Simulation summary

1. WF$_6$* dissociation to WF$_5$* + F* over F-precovered (14.5 nm⁻²), Si-terminated tetragonal WSi$_2$(112), 1.24 nm² cell: harmonic transition-state theory on RPBE//rev-vdW-DF2 (remark: the surface itself rearranges; the layer rearranges into a lower form than its reference; the barrier may be too high, as the path starts above the reactants' lowest state; counts from the reactant's rearranged layer; the top may be too high, as its layer is in a higher form than the reactant's; may include a further rebuilding of the surface; no saddle, and the path may rise further; may be too fast, as any rise to the separated fragments isn't counted; the reactant is unbound in this method, so this means little) log10 of the rate constant of the forward reaction in s⁻¹ at 200 °C 1.6, log10 of the rate constant of the forward reaction in s⁻¹ at 300 °C 3.6, log10 of the rate constant of the forward reaction in s⁻¹ at 400 °C 5.1
2. adsorbed N$_2$O → adsorbed N$_2$ + adsorbed O on Ru(0001) bearing 1.9 adsorbed chd per nm², 1.59 nm² cell, chd: 1,3-cyclohexadiene: harmonic transition-state theory on r2SCAN+rVV10//rev-vdW-DF2 (remark: the same calculation in rev-vdW-DF2 missed its lab check on clean surfaces' barriers) log10 of the rate constant of the forward reaction in s⁻¹ at 200 °C 9.8, log10 of the rate constant of the forward reaction in s⁻¹ at 300 °C 10.4, log10 of the rate constant of the forward reaction in s⁻¹ at 400 °C 10.9, log10(k$_{rev}$/s⁻¹) at 300 °C, per site at unit coverages -12.5, log10(s$_r$) at 300 °C, with s$_r$ the reactive sticking coefficient without blocking by the layer 0.0
3. reaction Ru(acac)3* → Ru(CH3C(O)CC(CH3)O)(acac)2* + H* on Al-terminated RuAl(100) precovered with 22.3 Ru per nm², 1.61 nm² cell, acac: acetylacetonate: harmonic transition-state theory on RPBE//rev-vdW-DF2 (remark: the search may have missed a lower arrangement of the layer; may be too fast, as any rise to the separated fragments isn't counted) log10 of the rate constant of the forward reaction in s⁻¹ at 200 °C 3.3, log10 of the rate constant of the forward reaction in s⁻¹ at 300 °C 5.1, log10 of the rate constant of the forward reaction in s⁻¹ at 400 °C 6.4, log10 of the reactive sticking probability at 300 °C 0.0
4. reaction Ni(CH2CHCH)* → Ni* + CH2CHCH* on Ni/Si-terminated NiSi(010) (axes b < a < c): harmonic transition-state theory on r2SCAN+rVV10//rev-vdW-DF2 (remark: the same calculation in rev-vdW-DF2 missed its lab check on barriers) log10 of the rate constant of the forward reaction in s⁻¹ at 200 °C 3.4, log10 of the rate constant of the forward reaction in s⁻¹ at 300 °C 5.0, log10 of the rate constant of the forward reaction in s⁻¹ at 400 °C 6.2, log10(k$_{rev}$/s⁻¹) at 300 °C, per site at unit coverages 3.8